Cd3HgS2Te2 (space group P3m1), (11-20) surface plane, 6.5 Å thick by HSE06 -> theoretical electronic band gap 2.32 eV
TiMo3Se3Te5 (space group P1), neutral Te vacancy (site 1 of 5), supercell of 24 atoms by r2SCAN+rVV10 -> mean radial displacement of the defect's first coordination shell (positive outward) -0.068 angstrom, maximum displacement of a host atom from its unrelaxed position 0.083 angstrom